Within r2SCAN meta-GGA, PtSi (I4/mcm) is found to have a real part of the relative permittivity at 633 nm of 9.3 and an Im(ε) at 633 nm of 3.4. Sc2WRh5B2 (P4/mbm) was studied in r2SCAN meta-GGA, where its real part of the relative permittivity at 633 nm equals 7.2 and its Im(ε) at 633 nm equals 17.